DD-r2SCANH with spin-orbit coupling predicts that rhombohedral cesium lead trifluoride has a calculated E_g of 5.5 eV.

HSE06 predicts that K2PbO3 (space group Cmc21) has a calculated E_g of 2.7 eV.